Al(OH)2(H2O)–NHAl(OH)2(H2O) + H2O (aqueous Al–N cleavage, AlN cluster model) (extra explicit H2O: 3, medium: pure water, reaction: hydrolysis) was studied in ωB97M-V/SMD//B3LYP-D4 (remark: this method missed its lab check; includes the metal's uptake of water; the metal may hold too few waters; forms with a further bridge, which can be much lower, were left out), where its electronic energy of the transition state relative to the separated reactants (Al-N breaks) equals -18.7 kJ/mol and its electronic energy of the product complex relative to the separated reactants equals -126.2 kJ/mol.